Computed values

Crystal	Symmetry	Case	Method	Remark	Result
TS2 of Si-N scission by HF(aq) (silicon nitride modeled as the cluster Si(NH<sub>2</sub>)<sub>2</sub>(OH)-NHSiH<sub>3</sub>)	-	2 further explicit waters, etchant at 1 mol/L, associative path; at this point: H transfer	B3LYP-D4/C-PCM	-	Si(central)–N(leaving) bond length 1.738 Å; modulus of the imaginary frequency ω<sub>i</sub> 64 cm^-1
solid Ga2(C11H23NO3)2(Me)2 (C11H23NO3 has SMILES COCCN(CC(C)(C)[O-])CC(C)(C)[O-])	-	molecular crystal, space group P-1, 1 formula unit per primitive cell, hypothetical packing copied from the Al analogue	rev-vdW-DF2	-	mass density 1.460 g/cm³; lowest zone-center optical phonon frequency 58 cm^-1
single interstitial Au atom in a-HfO<sub>2</sub>	-	q = -1, average of the lowest-energy sites of the cells	r²SCAN	this method missed its lab check; a learned potential made the glass	shortest interatomic distance from Au 2.54 Å
4H-SiC	P63mc	Mg on Si's site next to Mg on Si's site, 4H polytype, charge +1, spin 5/2, on the hexagonal site of Si and the quasi-cubic site of Si, about Cs symmetry, nucleus: C with 3 Si at 1.86 Å and 1 Mg at 2.13 Å, 3.48 Å from the atom with the most spin, mean of 2 alike	HSE06	-	carbon-13 contact hyperfine coupling 8.25 MHz; dipolar ¹³C hyperfine coupling constant T (A∥ = a<sub>iso</sub> + 2T) 9.43 MHz; ∫(ρ↑ − ρ↓) dV over the atom's Voronoi cell 0.500 electrons; local s-channel spin population (PAW-sphere projection) 0.015 electrons; integrated p spin density inside the atomic PAW sphere 0.273 electrons
non-crystalline Ga-Zn oxide of metal composition Ga:Zn = 5:1	-	102 O atoms, pristine structure from quench run 8	r²SCAN	not checked against measurements; a learned potential made the glass	average initial-state chemical shift in O 1s binding energy for the 33 atoms coordinated to 2 Ga and 1 Zn, with respect to the mean over all oxygen atoms -0.18 eV; average initial-state chemical shift in O 1s binding energy for the 7 atoms coordinated to 2 Ga and 2 Zn, with respect to the mean over all oxygen atoms 0.17 eV; initial-state contribution to the oxygen 1s binding-energy shift, averaged over the 51 atoms bonded to 3 Ga and referenced to the average of all oxygen atoms 0.08 eV; average initial-state chemical shift in O 1s binding energy for the 4 atoms coordinated to 3 Ga and 1 Zn, with respect to the mean over all oxygen atoms 0.28 eV; initial-state contribution to the oxygen 1s binding-energy shift, averaged over the 5 atoms bonded to 4 Ga and referenced to the average of all oxygen atoms 0.12 eV
AlRh	#221	sheared along [1-11] on (110), cell otherwise free to relax	r²SCAN	-	length of the most stretched Rh–Rh bond at 0% shear strain 2.976 Å; length of the most stretched Rh–Rh bond at 1.4% shear strain 2.995 Å; length of the most stretched Rh–Rh bond at 3.5% shear strain 3.027 Å; length of the most stretched Rh–Rh bond at 7% shear strain 3.096 Å; length of the most stretched Rh–Rh bond at 10.5% shear strain 3.166 Å; length of the most stretched Rh–Rh bond at 14% shear strain 3.232 Å
GaP	#216	Si_P at the Ga core of the perfect 60° dislocation, Burgers vector 1/2⟨110⟩, line along ⟨110⟩, glide plane (111), core structure: glide set, with a 5/7 ring and a single period, one defect per 15.4 Å of line	HSE06 on r²SCAN geometries	the same calculation in r2SCAN missed its lab check in Si; includes the potential of a charged line, which depends on the cell	dislocation binding energy for a Fermi level 0.28 eV above the valence band maximum, positive if attractive 0.84 eV; dislocation binding energy for a Fermi level 1.51 eV above the valence band maximum, positive if attractive 0.78 eV
amorphous-phase TiSi<sub>2</sub>O<sub>6</sub>	-	one Ne atom, at one cell's bottleneck, in a ring of 3 Ti, 4 Si and 7 O atoms, centred 2.04 Å from the nearest atom of the undisturbed glass, closest contact Ne to O 2.32 Å, at the transition state	r²SCAN+rVV10	a learned potential made the glass	harmonic vibrational frequency of the guest's highest mode with the glass atoms frozen 280 cm^-1; 2nd highest harmonic normal-mode frequency of the gas species with the glass network fixed 130 cm^-1
bond cleavage in CH<sub>3</sub>CH* yielding CH<sub>3</sub>* and CH* on the Sc/Si-terminated (010) facet of ScSi (axes chosen so that c < a < b)	-	-	harmonic transition-state theory on RPBE//rev-vdW-DF2	-	log10 k<sub>fwd</sub> (s⁻¹) at 200 °C 3.1; log10 k<sub>fwd</sub> (s⁻¹) at 300 °C 4.8; log10 k<sub>fwd</sub> (s⁻¹) at 400 °C 6.1; log₁₀(k_−1/s⁻¹), reverse step, per site with θ = 1 for each reacting adsorbate, T = 300 °C 0.0
W on the Ni site at the coincidence interface between NiAl(110) and O-terminated α-quartz SiO<sub>2</sub>(0001)	-	solute replacing Ni, d = 0.8 Å from the interface plane, solute density 1/1.74 nm⁻², coincidence cell 15:8, twist 30°, ε(SiO<sub>2</sub>) = 2.9%, 0.8%	r²SCAN	not checked against measurements; an idealized interface, with no sites tried inside the SiO2; the partner has distorted	energy of the segregated solute minus that of the solute on a substitutional site in bulk NiAl -0.75 eV
α-cristobalite SiO<sub>2</sub>(101) surface with 4.9 single silanol groups per nm²	-	band of the bend of OH bonded to Si (mixed with the rock of CH3 bonded to C; the higher in wavenumber of 2 such; one mode per cell) at the reacting site after the step O-HfCl3* + tBuOH → O-HfCl2(OtBu)* + HCl (earlier: HfCl4 binds at O-H and loses Cl as HCl), 1.6 nm² surface cell	rev-vdW-DF2	such values missed their lab check in r2SCAN+rVV10; the product may have lower forms	ω<sub>harm</sub> 1036 cm^-1
N-for-O substitution in amorphous In-Zn oxide with 5 In to every 1 Zn	-	site average	r²SCAN	a learned potential made the glass; not checked against measurements, and a related check on crystals missed; a single hole may be bound too weakly	charge-state transition level (+1/0) under the CBM 0.10 eV; charge-state transition level (0/-1) under the CBM -0.04 eV
Pca2₁ HfO<sub>2</sub> with 6.25% Sc on cation sites, compensated by vacancies on 1.56% of O sites	-	uniform cation-plane-crossing switching path through Pbcm (oxygen crosses), (001) film, ε<sub>biax</sub> = -2%, one quasirandom Hf<sub>30</sub>Sc<sub>2</sub>O<sub>63</sub> cell	r²SCAN+rVV10	-	average volume per cation in the transition-state structure 32.05 Å^3; calculated band gap (at the transition state) 3.55 eV
bare Al(111)	-	O atom (bonded to C and Al, and to Al of the surface) of intact adsorbed AlMe2(OiPr), coverage 0.91 per nm²	r²SCAN ΔSCF on r²SCAN+rVV10 geometries	not checked against measurements	core-level O 1s binding-energy shift (relative to O bonded to C and Al in gaseous AlMe2(OiPr), after adding the adsorbate-free surface's work function) -0.53 eV; initial-state part of the O 1s shift (relative to O bonded to C and Al in gaseous AlMe2(OiPr), after adding the adsorbate-free surface's work function) 1.81 eV; final-state (screening) part of the O 1s shift (relative to O bonded to C and Al in gaseous AlMe2(OiPr), after adding the adsorbate-free surface's work function) -2.34 eV
pristine AlN (10-10) facet	-	C atom (bonded to 2 F and C) of intact adsorbed hexafluorobutadiene, adsorbed at an areal density of 1.08/nm²	r²SCAN ΔSCF on r²SCAN+rVV10 geometries	not checked against measurements; at best metastable, as a reacted form is lower; less sure, as electrons probably drifted into a level that the hole pulls down	C 1s core-electron binding energy shift (ΔCEBE) relative to C bound to 2 F and C in an isolated C<sub>4</sub>F<sub>6</sub> molecule -1.39 eV; C 1s final-state shift vs. C with 2 F and one C as nearest neighbors in C<sub>4</sub>F<sub>6</sub> vapor -1.33 eV
one Mo_N substitutional defect in the outermost atomic plane of the ε-TaN(10-11) surface with N termination	-	Mo displaced from the lattice site after relaxation	rev-vdW-DF2	this method missed its lab check on pure metals	E<sub>f</sub>(Mo_N) with μ_Mo from bulk Mo and μ_N = E(NH<sub>3</sub>, g) − 3/2 E(H<sub>2</sub>) 3.89 eV